Computed values

orthorhombic AuLaO₂ (No. 71) / r2SCAN meta-GGA / nearest neighbours (Au–O) 2.01 Å / nearest neighbours (La–O) 2.37 Å
CaPtSi2 (Cmcm) / r2SCAN meta-GGA / interband ε2 (3 eV) 12 / interband ε2 (5 eV) 9.8
orthorhombic Sr₄As₃ (No. 55) / r2SCAN+rVV10 shifted to the HSE06 gap / refractive index at 589 nm (along a) 3.29 / refractive index at 589 nm (along b) 3.31 / refractive index at 589 nm (along c) 3.34
triclinic SnUIn₂Cl₈ (No. 2) / r2SCAN+rVV10 / volume 30.2 Å³ per atom
SrIn4Ga3 (P4/mmm) / r2SCAN meta-GGA / density 6.28 g/cm³
hexagonal Cr₂Cs₃H₉ (No. 194) / r2SCAN meta-GGA / calculated band gap 3.31 eV
orthorhombic In₂Mg₅Sr (No. 71) / r2SCAN meta-GGA / absorption of a small sphere in water (400 to 700 nm) 12 μm²/μm³ / absorption of a small sphere in water (700 to 1350 nm) 4.5 μm²/μm³
Li3CdGa (P21/m) / r2SCAN meta-GGA / mean Bader basin volume (Li) 3.9 Å³ / mean Bader basin volume (Cd) 36.8 Å³ / mean Bader basin volume (Ga) 34.6 Å³
RhSbSe (Pca21) / r2SCAN meta-GGA / elastic constant (C44) 63.3 GPa / elastic constant (C55) 62.3 GPa / elastic constant (C66) 64.2 GPa
Li4Co3V(PO4)4 (Pm) / r2SCAN+U / volume 10.2 Å³ per atom
orthorhombic Pt₃MoSi₄ (No. 62) / r2SCAN meta-GGA / reflectance (450 nm) 45 % / reflectance (550 nm) 43 % / reflectance (633 nm) 44 % / reflectance (650 nm) 43 %
orthorhombic Cr₂LaCaO₆ (No. 31) / r2SCAN+U / volume 11.2 Å³ per atom